Computed values

| compound | case | theory | effective coordination number of Gd | mean bond length of Gd [Å] | effective coordination number of Hf | mean bond length of Hf [Å] | effective coordination number of O | mean bond length of O [Å] |
|---|---|---|---|---|---|---|---|---|
| antipolar o-HfO$_{2}$ (Pbca) with 12.5% Gd cation substitution compensated by 3.12% vacancies on the O sublattice | film constrained in plane to the (001) net of the polar phase, biaxially strained by -2%, own lowest-energy orientation, alloy modeled by one Hf$_{28}$Gd$_{4}$O$_{62}$ SQS | r2SCAN+rVV10 | 6.7 | 2.311 | 6.6 | 2.123 | 3.3 | 2.135 |